PET-MAD-S 1.6 (machine-learned potential) gives ZrHf2TaNbN5 (Imm2, no. 44) (remark: doubtful: the cell and its end members may not have kept one structure) a mixing enthalpy with respect to Imm2 ZrHf2Nb2N5 and Imm2 ZrHf2Ta2N5 of -0.424 meV/atom.